formula	symmetry	functional	remark	mixing energy relative to Mg5Zr4 and Mg5Ta4 in the I4/mmm structure [meV/atom]
Mg5Zr2Ta2	Immm	AM05	doubtful: it includes the strain energy of another functional's geometry	24.65